Simulation summary

Compound; Space group; Case; Method; Result
TiMo2TaSe8; P-6m2; -; rev-vdW-DF2; average DOS within approximately ±0.4 eV of the Fermi level 0.347 states/eV per atom
Ir2AgZn5; #139; lattice fixed to that of Ir2CuZn5; r2SCAN; average DOS within approximately ±0.2 eV of the Fermi level 0.314 states/eV per atom